First-principles data

Within r2SCAN, the bcc Mo Σ11 (332)[1-10] symmetric tilt grain boundary containing Y (solute on the Mo site 3.8 Å away from the interface plane, boundary area of 0.93 nm² per solute atom) (remark: this method missed its lab check) is found to have an energy of the segregated solute minus that of the solute on a substitutional site in bulk Mo of -0.33 eV.